Computed values

clean Mo(110) surface, C atom (in C8H20N2Si; bonded to 3 H and C; 4.0 Å above the adsorbate-free surface's top heavy atom; one of 2 alike) of reacted SiH2(NEt2)2 (split into C8H21N2Si (on Mo) and H (on Mo)), coverage 0.65 per nm² / r2SCAN ΔSCF on r2SCAN+rVV10 geometries (remark: not checked against measurements; other products may be lower) / core-level C 1s binding-energy shift (relative to C bonded to 3 H and C in gaseous SiH2(NEt2)2, after adding the adsorbate-free surface's work function) -0.93 eV / initial-state part of the C 1s shift (relative to C bonded to 3 H and C in gaseous SiH2(NEt2)2, after adding the adsorbate-free surface's work function) 0.82 eV / final-state (screening) part of the C 1s shift (relative to C bonded to 3 H and C in gaseous SiH2(NEt2)2, after adding the adsorbate-free surface's work function) -1.75 eV
4H-carborundum, tungsten interstitial (W_{i}), 4H polytype, charge +4, atom: C with 1 W at 1.87 Å and 3 Si at 1.89 to 2.06 Å, 1.9 Å from the defect / PBEsol ΔSCF on r2SCAN geometries (remark: such values missed their lab check; less sure, as charge may have moved towards the hole) / C 1s binding energy shift with respect to the corresponding site in the pristine bulk 2.69 eV / ΔE_B(C 1s) relative to the perfect-crystal C site average 2.66 eV
clean Ta(110) surface, C atom (in C3H9Si; bonded to 3 H and Si, and to Ta of the surface; one of 2 alike) of reacted SiHMe3 (split into C3H9Si (on Ta) and H (on Ta)), coverage 0.81 per nm² / PBEsol ΔSCF on r2SCAN+rVV10 geometries (remark: not checked against measurements; other products may be lower) / core-level C 1s binding-energy shift (relative to C bonded to 3 H and Si in gaseous SiHMe3, after adding the adsorbate-free surface's work function) -1.14 eV
ruthenium (0001) bearing a complete H adlayer in the fcc positions, C atom (in C12H31MoN4, which has no bond to the surface; bonded to N and 3 C; one of 2 alike) of reacted Mo(NtBu)2(NMe2)2 (turned into C12H31MoN4 (with H from the slab, with no bond to the surface)), coverage 0.63 per nm² / PBEsol ΔSCF on r2SCAN+rVV10 geometries (remark: not checked against measurements; other products may be lower; the hole is probably overscreened in this small cell; a charge-transfer final state, so the main line may lie higher) / core-level C 1s binding-energy shift (relative to C bonded to N and 3 C in gaseous Mo(NtBu)2(NMe2)2, after adding the adsorbate-free surface's work function) 0.69 eV
hydroxylated α-Al2O3(0001) surface with 15.3 bridging OH groups per nm², C atom (in a molecule with no bond to the surface; bonded to 3 H and C; one of 6 alike) of intact adsorbed SiH2(NHtBu)2, coverage 0.73 per nm² / r2SCAN ΔSCF on r2SCAN+rVV10 geometries (remark: not checked against measurements) / core-level C 1s binding-energy shift (relative to C bonded to 3 H and C in gaseous SiH2(NHtBu)2) -0.74 eV / initial-state part of the C 1s shift (relative to C bonded to 3 H and C in gaseous SiH2(NHtBu)2) -0.08 eV / final-state (screening) part of the C 1s shift (relative to C bonded to 3 H and C in gaseous SiH2(NHtBu)2) -0.66 eV
SiO2 on the polar faces of 4H-SiC, C atom (bonded to 3 Si at 1.77 to 1.78 Å; 2.1 Å from the defect's centre; 5.7 Å into the 4H-SiC from the interface at the C face (000-1) of 4H-SiC) (the lower in binding energy of 2 such) at a Si vacancy (charge -3; spin moment 1 μB; 6.4 Å into the 4H-SiC from the interface at the C face (000-1) of 4H-SiC) in a stack / PBEsol ΔSCF on HSE06 geometries (remark: atoms' shifts narrowly missed their lab check; one small model of the interface; the mean of any spin-split line) / ΔBE(C 1s) vs. the interior average of defect-free 4H-SiC -2.86 eV
clean GaAs(110) surface, C atom (bonded to 3 H and Pt; C-Pt 2.06 Å; one of 2 alike) of intact adsorbed Pt(MeCp)Me3, coverage 0.74 per nm² / PBEsol ΔSCF on r2SCAN+rVV10 geometries (remark: not checked against measurements; partly dissociated, with a bond stretched by over 18%; a charge-transfer final state, so the main line may lie higher) / core-level C 1s binding-energy shift (relative to C bonded to 3 H and Pt in gaseous Pt(MeCp)Me3) -0.92 eV
clean β-Si3N4(0001) surface, C atom (in C8H21N2Si; bonded to 2 H, C and N; one of 4 alike) of reacted SiH2(NEt2)2 (split into C8H21N2Si (on N and Si) and H (on Si)), coverage 0.67 per nm² / PBEsol ΔSCF on r2SCAN+rVV10 geometries (remark: not checked against measurements; the surface is metastable, as it has a lower form; other products may be lower) / ΔE_B(C 1s) relative to gas-phase bis(diethylamino)silane (C bonded to 2 H, N and C) 0.57 eV
amorphous SiO2 bearing 4.1 OH groups per square nanometer, C atom (in C6H16NSi; bonded to 3 H and Si; one of 2 alike) of the adsorbed product of the step O-H* + SiMe3(NEt2) → O-SiMe2(NEt2)* + CH4, coverage 0.69 per nm² / PBEsol ΔSCF on r2SCAN+rVV10 geometries (remark: not checked against measurements; one small patch, and a learned potential made the glass; the surface is metastable, as it has a lower form; the product may have lower forms) / core-level C 1s binding-energy shift (relative to C bonded to 3 H and Si in gaseous SiMe3(NEt2)) 0.15 eV
clean W(110) surface, C atom (bonded to H and 2 C, and to 2 W of the surface; C-C 1.45 to 1.47 Å, C-surface W 2.37 to 2.52 Å) of intact adsorbed benzotriazole, coverage 0.88 per nm² / PBEsol ΔSCF on r2SCAN+rVV10 geometries (remark: not checked against measurements) / core-level C 1s binding-energy shift (relative to C bonded to H and 2 C in gaseous benzotriazole, 1.38 and 1.40 Å from its heavy neighbours, after adding the adsorbate-free surface's work function) -0.69 eV
(111) surface of TiN with a full NH overlayer where the next nitrogen layer would lie, C atom (bonded to 3 H and C; one of 2 alike) of intact adsorbed AlMe2(OiPr), coverage 1.08 per nm² / PBEsol ΔSCF on r2SCAN+rVV10 geometries (remark: not checked against measurements; an idealized termination; the hole is probably overscreened in this small cell) / core-level C 1s binding-energy shift (relative to C bonded to 3 H and C in gaseous AlMe2(OiPr), after adding the adsorbate-free surface's work function) -2.26 eV
ZrO2(-111) (monoclinic, hydroxylated, bridging OH at 4.5 nm⁻²), C atom (in C5H7O2; bonded to 3 H and C; one of 2 alike) of reacted acetylacetone (enol) (split into C5H7O2 (on Zr) and H (on O)), coverage 0.75 per nm² / r2SCAN ΔSCF on r2SCAN+rVV10 geometries (remark: not checked against measurements; other products may be lower) / C 1s binding energy shift referenced to gas-phase 2,4-pentanedione (C bonded to 3 H and C), mean over 2 such atoms -1.20 eV / initial-state part of the C 1s shift (relative to C bonded to 3 H and C in gaseous Hacac, a mean over 2 such atoms) 0.16 eV / final-state (screening) part of the C 1s shift (relative to C bonded to 3 H and C in gaseous Hacac, a mean over 2 such atoms) -1.36 eV
(-111)-oriented monoclinic HfO2 after surface hydroxylation (2.3 × 10¹⁴ terminal and 2.3 × 10¹⁴ bridging OH groups/cm²), C atom (in C2H6GaO; bonded to 3 H and C) of the adsorbed product of the step O-GaEt2* + H2O → O-GaEt(OH)* + C2H6 (earlier: GaEt3 binds at O-H and loses Et as C2H6), coverage 0.76 per nm² / PBEsol ΔSCF on r2SCAN+rVV10 geometries (remark: not checked against measurements; the product may have lower forms) / C 1s core-level shift (CLS) referenced to the C atom with 3 H and one C as neighbors in an isolated GaEt3 molecule -0.21 eV
clean Ir(111) surface, C atom (bonded to 3 H and N; one of 10 alike) of intact adsorbed Ta(NMe2)5, coverage 0.98 per nm² / RPBE ΔSCF on r2SCAN+rVV10 geometries (remark: not checked against measurements; partly dissociated, with a bond stretched by over 18%; the hole is probably overscreened in this small cell; a charge-transfer final state, so the main line may lie higher) / C 1s XPS chemical shift vs. C bonded to 3 H and N in gas-phase Ta[N(CH3)2]5 (adsorbate-free surface work function added) 0.39 eV
bare rutile SnO2(110), C atom (in C5H7O2; bonded to O and 2 C; one of 2 alike) of reacted acetylacetone (enol) (split into C5H7O2 (on Sn) and H (on O)), coverage 0.78 per nm² / HSE06 ΔSCF on r2SCAN+rVV10 geometries (remark: not checked against measurements; other products may be lower; less sure, as electrons probably drifted into a level that the hole pulls down) / carbon 1s core-level binding-energy shift relative to C bonded to O and 2 C in gaseous Hacac, C-O 1.25 Å, C-C 1.43 to 1.50 Å 0.14 eV
Br-covered Si(100)-p(2×1) with all dimers doubly occupied (one Br per dimer Si), C atom (in CH3AlCl; bonded to 3 H and Al) of reacted AlMe2Cl (split into CH3AlBrCl (with Br from the slab, with no bond to the surface) and CH3 (on Si)), coverage 0.85 per nm² / PBEsol ΔSCF on r2SCAN+rVV10 geometries (remark: not checked against measurements; other products may be lower) / C 1s XPS chemical shift vs. gas-phase Al(CH3)2Cl (its C bonded to 3 H and Al) -1.56 eV